First-principles data

Formula, System, Method, Remark, Result
reaction SiHFCl(g) → SiHF(g) + Cl(g), -, CCSD(T)//ωB97X-D3(BJ), not checked against measurements, bond dissociation energy at 0 K 3.32 eV
clean Mo(110) surface, "reaction MoO2Cl2 → MoO2Cl2* (between the inhibitors) at a full inhibitor layer of butylamine (bound by BuNH2 → C4H10N* + ½ H2; 5.9 per nm²), 1.54 nm² cell, gas at 10 Pa", transition-state theory on rev-vdW-DF2//r2SCAN+rVV10, "not checked against measurements; from a constrained structure, not a true saddle; the adsorbed precursor is ionized, so this holds only at about one per cell; the inhibitors move aside, over an unknown barrier; the top may be a constrained point on the way into the layer; with estimated vibrations", log10 of the rate constant of the reaction from the adsorbed state in s⁻¹ (400 °C) -5.8
"lanthanum and silicon co-doped monoclinic ZrO₂ (P21/c) on 6.25% and 3.12% of cation sites respectively, with 1.56% of O sites vacant for charge compensation", "stress-free, one quasi-random Zr29La2SiO63 cell", r2SCAN+rVV10, the monoclinic phase is strongly distorted, mean Born effective charge of La 4.26 e; mean Born effective charge of Zr 5.26 e; mean Born effective charge of Si 4.03 e; mean Born effective charge of O -2.62 e
amorphous oxide with a metal composition of In:Ga:Zn = 4:1:1, "O atom (bonded to 2 In and 1 Ga; 3.70 Å from the defect) at an O vacancy holding one H (charge -1; as H on metal; the missing O was bonded to 4 In; nearest metals In at 1.8 Å, In at 2.0 Å, In at 2.6 Å, In at 2.8 Å and In at 3.4 Å)", HSE06 on r2SCAN geometries, "such values missed their lab check; a learned potential made the glass; it may ionize in a larger cell; metals trap two of the electrons, and in HSE06 such forms are almost never as stable as charge +1", quadrupole coupling C_Q of ¹⁷O 5.23 MHz
wurtzite AlN with Mg on 12.5% of the cation sites and Ge on 12.5% of the cation sites, "stress-free, one quasi-random Al36Mg6Ge6N48 cell", DFT (PBEsol), -, longitudinal sound speed along c at open circuit 9.85 km/s
amorphous InGaZnO₄ generated with a cooling rate of 270 K/ps, "O atom (neighbours Ga at 1.91 Å (which has 4 O), Zn at 1.97 Å (4 O), Zn at 2.05 Å (5 O), In at 2.63 Å (6 O); 1.75 Å from the defect) at an O vacancy (charge +2; the missing O was bonded to 1 In, 1 Ga and 1 Zn; nearest metals Ga at 1.7 Å, Zn at 2.4 Å, In at 2.9 Å, Zn at 3.1 Å and In at 3.6 Å), 1 eV broadening, energy scale calibrated to ZnO's measured peak", r2SCAN with half a core hole, such values missed their lab check; a learned potential made the glass; the structure isn't a minimum in HSE06, onset of the O K-edge absorption (where the cross-section reaches 0.25 Mb) 531.57 eV; centroid of the O K-edge absorption (over 528 to 548 eV) 538.50 eV; peak energy of the O K-edge absorption (1st of 2 peaks) 535.8 eV; peak energy of the O K-edge absorption (2nd of 2 peaks) 541.7 eV
HF-induced Si–C bond scission in SiF₃–CH₃ (low-k OSG cluster model) in water, "4 further explicit waters, etchant at 1 mol/L, associative path", LC-ωPBE-D3(BJ)/SMD//B3LYP-D4, this method missed its lab check, "Gibbs energy of the reactant complex relative to the separated reactants (25 °C) 32.6 kJ/mol; Gibbs energy of the first transition state relative to the separated reactants (Si-F forms and H transfer, 25 °C) 44.7 kJ/mol; Gibbs energy of the intermediate relative to the separated reactants (adduct, 25 °C) 25.6 kJ/mol; Gibbs energy of the second transition state relative to the separated reactants (Si-O forms, Si-C breaks and 2 H transfers, 25 °C) 142.6 kJ/mol; Gibbs energy of the product complex relative to the separated reactants (25 °C) -74.8 kJ/mol"
α-cristobalite SiO2(101) with 4.9 single silanols per nm², "band of the O-H stretch of weakly hydrogen-bonded OH bonded to Si (2 modes per cell) at the reacting site after the step O-H* + Si(nPr)(OMe)3 → O-Si(nPr)(OMe)2* + MeOH, 1.6 nm² cell", r2SCAN+rVV10, the product may have lower forms, mean length of the stretching bonds 0.967 Å; Cartesian force constant between the bond's two atoms (along the bond) 47.9 eV/Å²; hydrogen-bond length from H to O 2.39 Å
amorphous Si₃N₄ with surface densities of 4.3 NH₂ and 4.3 NH per nm², "reaction [CH3O3S]* + Hf(NMe2)4 → NMe2* + [CH3O3S]Hf(NMe2)3 (Hf(NMe2)4 = tetrakis(dimethylamido)hafnium) at a full inhibitor layer of methanesulfonic acid (bound by MeSO3H + NH2* → CH3SO3* + NH3; 3.4 per nm²), 1.16 nm² cell, gas at 10 Pa", transition-state theory on r2SCAN+rVV10, not checked against measurements; a higher saddle may lie on the way; an unconfirmed saddle; its edge-sharing tetrahedra may be unusually reactive; one patch of a glass that a learned potential made; the slab has a lower form; with estimated vibrations, log10 of the prefactor of the reaction from the adsorbed state in s⁻¹ (250 °C) 13.1; log10 of the rate constant of the reaction from the adsorbed state in s⁻¹ (250 °C) -22.5
Ga₂O₃ in the amorphous phase, "O atom (bonded to 3 Ga; 2.99 Å from the defect) at interstitial H (charge +1; as a hydroxyl; nearest metals Ga at 2.4 Å, Ga at 2.5 Å, Ga at 2.8 Å, Ga at 3.3 Å and Ga at 3.3 Å)", LAK on r2SCAN geometries, such values missed their lab check; a learned potential made the glass; includes a lasting rearrangement of the glass, quadrupole coupling C_Q of ¹⁷O 5.42 MHz
Y dopant on the Al sublattice at the (10-10)-plane 180° domain wall in wurtzite AlN, "the zigzag inversion boundary IDB*, at +4% biaxial strain across the polar axis, charge 0, one defect per 94 Å² of wall", r2SCAN+rVV10, -, shortest bond of Y (at its best place at the wall) 2.19 Å; Bader charge of Y (at its best place at the wall) 2.00 e; shortest bond of Y (in its preferred domain) 2.19 Å; Bader charge of Y (in its preferred domain) 2.00 e
isolated neutral Br–Tl atom pair, "lowest electronic state found, spin-unrestricted", scalar-relativistic ωB97M-V, unlike r2SCAN's, net number of unpaired spins (0.45 Å apart) 2; net number of unpaired spins (0.5 Å apart) 2; net number of unpaired spins (0.6 Å apart) 0.00; net number of unpaired spins (0.7 Å apart) 0.00